GaInO$_4$Zn in R3m, point defect $\mathrm{La_{Ga}}$, ordered structure, neutral charge state; r2SCAN; La off-site displacement Δr 0.08 Å
zinc-blende InP in F-43m, point defect $\mathrm{La_{In}}$, charge state q = 0; r2SCAN; La off-site displacement Δr 0.00 Å
corundum (Al$_2$O$_3$), point defect $\mathrm{La_{Al}}$, charge q = 0, with off-site relaxation of La; r2SCAN; La off-site displacement Δr 0.55 Å